First-principles data

Task: estimate the r2SCAN meta-GGA result for a sheet of Y2GeCl2 [R-3m] (1 layer) (remark: doubtful: it includes the strain energy of another functional's geometry).
Answer: heat of formation -1.92 eV atom⁻¹

Task: estimate the r2SCAN meta-GGA result for Sn2Ni3Zr2 [R3m].
Answer: heat of formation -0.57 eV atom⁻¹